First-principles data

Cr6PdGa4 (space group P4/mmm), (001) surface by r²SCAN -> specific surface energy 1.2 J/m2
molybdenum oxydichloride (space group Immm) by constrained RPA (on r2SCAN's bands without spin) -> cRPA Hund's coupling J for the frontier d bands 0.27 eV, ratio of the intersite electron-transfer energy cost to the hopping-induced orbital broadening 0.90, U/W for the frontier d manifold in the constrained random-phase approximation 0.45, partially screened Coulomb interaction U of the frontier d bands (cRPA) 3.1 eV
Mo3C2 (space group Pmn21), no spin by r²SCAN -> formation energy per atom 0.0 eV atom⁻¹; vs observed: Mo3C2 (phase not stated): formation enthalpy = -64 kJ/mol
FeRhAl2 (space group Pmmn), (014) surface by r²SCAN -> specific surface energy 1.9 J/m2
Ti3Mn4AlH (space group Pmmm) by PBEsol -> formation energy per atom -0.3 eV atom⁻¹
HfTi2O6 (space group Pbcn) by r²SCAN -> volumetric mass density 6.52 g/cm^3, ΔE vs. competing phases 9 meV/atom, cohesive energy per atom 7.12 eV atom⁻¹
Cu4Si3 (space group R-3m) by r²SCAN -> volume 14 Å^3/atom
Cr2VO5 (space group Cc) by r2SCAN+U -> formation energy per atom -2.4 eV atom⁻¹
NaAgSn2F10·2H2O (space group C2/m) by r²SCAN -> net magnetic moment μ 0.0 μB/atom
FeAlSi (space group P4/nmm), double counting: fixed, bands: pbesol, kelvin: 600 by PBEsol+DMFT at 600 K with a fixed double counting, paramagnetic -> DMFT bandgap E_g in the PM phase 0.0 eV, ratio of the DMFT effective mass to the band mass 1.24, γ_DMFT per f.u. 4.5 mJ/(mol K²), largest screened local moment along one axis from paramagnetic DMFT 0.19 Bohr magnetons, highest DMFT-calculated instantaneous local moment along the quantization axis 1.60 Bohr magnetons
Cu2Fe3CrO8 (space group P222_1), (001) surface by r²SCAN (remark: may be polar) -> specific surface energy 1.2 J/m2
Lu2MoFe3 (space group R-3m) by PBEsol -> formation energy per atom -0.1 eV atom⁻¹
Sr27Se20S6 (space group Immm) by r2SCANh -> volume 31 Å^3/atom
MnTi2O4 (space group P4_1), double counting: following, bands: pbesol, kelvin: 600 by PBEsol+DMFT at 600 K -> magnetic-ion contribution to the states at the poorer edge of that gap 0.00 %
V2MoS6 (space group P6_3/mmc) by r2SCAN+rVV10 -> volume 18 Å^3/atom
Y2Rh2Hg3Zn5 (space group Pm) by r²SCAN -> volume 18 Å^3/atom
TiMo2Fe2Ru4Zn2Sb (space group I4/mmm), (101) surface by r²SCAN -> electron work function 4.5 eV
LiMn2Pd3 (space group C2/m) by r²SCAN -> volume 14 Å^3/atom
AgCo2O4 (space group P2/c) by PET-OMat, harmonic, on a structure that the potential relaxed and DFT didn't -> frequency of the softest zone-centre optic mode with a machine-learning interatomic potential (negative when imaginary) 85 cm-1, MLIP highest zone-center phonon frequency without the non-analytical correction 640 cm-1, lowest vibrational wavenumber among modes that double the unit cell (machine-learned force field, negative when imaginary) 31 cm-1, most negative phonon frequency (MLIP, 0 if no imaginary modes) 0 cm-1, phonon ω_max (MLIP) 640 cm-1, average phonon frequency from a machine-learning interatomic potential 382 cm-1
SrIn2ZrN4 (space group P-3m1) by r²SCAN -> volumetric mass density 6.41 g/cm^3, ΔE vs. competing phases 70 meV/atom, cohesive energy per atom 4.70 eV atom⁻¹
Mn3WO6 (space group R-3) by LDA+U (remark: with a gain too small to trust) -> spin-spiral twist rate from the generalised Bloch theorem 171 ° per nm
Ga2RuO6 (space group Pbcn) by r²SCAN -> volume 10 Å^3/atom
Sc2CrS4 (space group I4_1/amd) by r²SCAN -> volume 21 Å^3/atom
Ta6Co6Al (space group R-3m) by r²SCAN -> B_0 197 GPa